DFT results

According to PET-OMat-S (machine-learned potential), Al3GaSb4 in P-43m has a Γ-point frequency of the computational cell's topmost phonon branch of 321.2 cm^-1 and a mixing enthalpy with respect to F-43m GaSb and F-43m AlSb of 1.721 meV/atom.

According to PBE+D3(BJ), InAlSe2 in Cm has a Γ-point frequency of the computational cell's topmost phonon branch of 387.8 cm^-1.

At the PBEsol level, SiC (silicon carbide) in P-6m2 shows a Γ-point frequency of the computational cell's topmost phonon branch of 887.5 cm^-1.

According to SevenNet-0 (machine-learned potential), Cs2GaBSe6 in P21 has a Γ-point frequency of the computational cell's topmost phonon branch of 509.0 cm^-1 and a mixing enthalpy with respect to P21/c CsBSe3 and P21/c CsGaSe3 of 4.762 meV/atom.